Calculated properties

Calculations on CNTaW (P3m1) with LDA (remark: doubtful: it includes the strain energy of another functional's geometry) yield a formation enthalpy of -0.5 eV/atom.
With rMS-RPBEl, we obtain for Au2F6Ti (P-31m) a formation enthalpy of -1.8 eV/atom.
With LDA, we obtain for CCl3F3Ge (C2/m) (on the lattice of CCl3F3Si) a hole effective mass (harmonic mean over directions) of 2.800 m0.
Calculations on B2Cu2SSe3 (Pc) with GGA-PBEsol (remark: doubtful: it relaxed to a cell whose proportions differ from the given one's by over 8%) yield a V/N of 16 Å3/atom.
With r2SCAN+rVV10, we obtain for MoPd3 (R-3m) a mean density of states in a window of roughly ±0.2 eV centred on E_F of 1.021 states/eV per atom and a ⟨v_F⟩ of 3.847 10⁵ m/s.
With SOGGA, we obtain for B2CeMn3 (P6/mmm) a net spin moment of 0.7 Bohr magnetons per atom.
With mBEEF, we obtain for KSe3 (C2) a computed direct gap E_g,dir of 1.756 eV.
With r2SCAN0, we obtain for F2FeS6 (P-1) (ferromagnetic) a net spin moment of 0.4 Bohr magnetons per atom.